DFT results

At the r2SCAN+rVV10 level, rutile-structured TiO2 with 2 boron substituted for titanium and 1 missing oxygen atom per 12 formula units (lowest-energy configuration found, relaxed to zero stress, space group P1, parent rutile axes with a ≤ b) (remark: not checked against measurements; the rutile cell is partly reconstructed; the rutile cell can't hold a distortion that may lower it) shows a unit-cell edge length a of 4.521 Å, a unit cell parameter b of 4.669 Å, a cell length c of 2.905 Å, a cell volume per formula unit of 30.65 Å3 and a maximum deviation of the cell angles from 90° of 0.5 °.
According to r2SCAN, CaHg3 [P63/mmc] has a lattice parameter along the a axis of 6.684 Å and a unit cell dimension c of 5.076 Å. Experiment gives CaHg3 (P63/mmc) a = 6.633, c = 5.02 Å (Mg3Cd type).
According to HSE06, Gd–Sc co-doped polar o-phase ZrO2 (Pca2_1) with Gd on 3.12% and Sc on 3.12% of cation sites, compensated by vacancies on 1.56% of O sites (σ = 0, single SQS configuration, Zr30GdScO63) (remark: not checked against measurements) has a unit-cell edge length a of 5.271 Å, a b-axis lattice parameter of 5.070 Å and a c-axis length of 5.106 Å.
According to r2SCAN, HfO2 (polar orthorhombic Pca2₁) doped with La on 12.5% of the cation sublattice and charge-balanced by vacancies on 3.12% of O sites ((111) film, in-plane biaxial strain 0%, a single quasi-random Hf28La4O62 configuration) (remark: not checked against measurements) has a unit-cell edge length a of 5.278 Å, a b-axis lattice parameter of 5.107 Å and a c-axis length of 5.167 Å.
According to r2SCAN+rVV10, the polar Pca2₁ phase of ZrO2 with 12.5 cat.% Al and compensating vacancies on 3.12% of O sites, the Al filling adjacent cation planes perpendicular to b in turn (unstrained Zr28Al4O62 supercell) (remark: not checked against measurements; the polar phase is strongly distorted) has a unit-cell edge length a of 5.221 Å, a b-axis lattice parameter of 5.020 Å and a c-axis length of 5.066 Å.
According to PBEsol, rutile TiO2 with 2 Ti replaced by Sc and 1 by W in a supercell of 8 formula units (Imm2 symmetry, lowest in energy of the configurations tested, relaxed at zero stress, axes as in ideal rutile (a ≤ b)) (remark: not checked against measurements) has a unit-cell edge length a of 4.657 Å, a unit cell parameter b of 4.657 Å, a cell length c of 3.015 Å, a cell volume per formula unit of 32.68 Å3 and a maximum deviation of the cell angles from 90° of 1.2 °.
According to r2SCAN+rVV10, rock salt AlN with Sc on 16.7% of the cation sites (stress-free, one quasi-random Al40Sc8N48 cell) has a unit-cell edge length a of 4.127 Å.
According to r2SCAN, Ta2Be17 intermetallic [#166] has a lattice parameter a (hexagonal setting) of 7.348 Å and a c (hexagonal axes) of 10.684 Å.